Computed values

According to r²SCAN with HSE06 band edges, Ga on GaAs(001) (remark: this method failed a lab check: a barrier's change between two contacts on one III–V crystal; this method failed a lab check: a barrier's change between two nitrides or other such compounds on Si or Ge) has a ΦBn of 0.78 eV and a ΦBp of 0.44 eV. Experimentally, Ga on GaAs has a Schottky barrier for electrons of 0.59 eV (single crystal, (110) face, in situ cleaved, n-type, UPS) and a Schottky barrier for holes of 0.56 eV (single crystal, (110) face, in situ cleaved, p-type, UPS).
At the r²SCAN+rVV10 with HSE06 band edges level, the Au(001)/YF3(001) interface shows a ΦBn of 5.22 eV.
According to HSE06, La_Ni at the NiSi0.5Ge0.5(010)/Si0.5Ge0.5(001) interface (1.62×10¹⁴ atoms/cm²) (remark: another sort of site lies lower; a nearly equal site gives another shift; an idealized interface; the same calculation in r2SCAN failed its lab check) has a ΦBn of 0.74 eV and a Schottky barrier height to p-type material, φBp of 0.18 eV.
According to r²SCAN+rVV10 with HSE06 band edges, tetragonal CoSn2(110) deposited on tetragonal HgCdTe2(001) [zincblende (100)] (remark: this method failed a lab check: a barrier's change between two metals on one substrate) has a ΦBn of -0.27 eV and a ΦBp of 0.70 eV.
At the r²SCAN+rVV10 with HSE06 band edges level, hexagonal Ta5N6(10-10) deposited on chalcopyrite CuBS2(101) (remark: this method failed a lab check: a barrier's change between two metals on one substrate) shows a ΦBn of 1.42 eV and a ΦBp of 1.32 eV.
According to HSE06, substitutional P on the Si site at the C49-TiSi2(021)/Si(110) interface (1.19×10¹⁴ atoms/cm²) (remark: an idealized interface; the same calculation in r2SCAN failed its lab check) has a ΦBn of 0.58 eV and a Schottky barrier height to p-type material, φBp of 0.57 eV.
According to r²SCAN with HSE06 band edges, Rh2P on GaN(10-10) (remark: this method failed its lab check) has a ΦBn of 1.10 eV and a ΦBp of 2.05 eV.
According to r²SCAN with HSE06 band edges, Nb5Si3 in contact with AlSb(110) (remark: this method failed its lab check) has a ΦBn of 0.78 eV and a ΦBp of 0.79 eV.
At the r²SCAN with HSE06 band edges level, Hf3Si2 in contact with Si(001), with segregated Bi (remark: this method failed its lab check) shows a ΦBn of 0.26 eV and a ΦBp of 0.86 eV.
At the r²SCAN+rVV10 with HSE06 band edges level, NiAl(110) on BN(110) (zinc blende structure) shows a ΦBn of 3.09 eV.
According to r²SCAN+rVV10 with HSE06 band edges, cubic RuAl(110) deposited on tetragonal InGaAs2(100) [zincblende (110)] (remark: this method failed a lab check: a barrier's change between two metals on one substrate) has a ΦBn of -0.07 eV and a ΦBp of 0.63 eV.
At the r²SCAN+rVV10 with HSE06 band edges level, ML PtSe2 supported on NbN(100) (remark: this method failed a lab check: a barrier's change between two contacts, against spectra) shows a ΦBn of 0.629 eV and a ΦBp of 1.112 eV.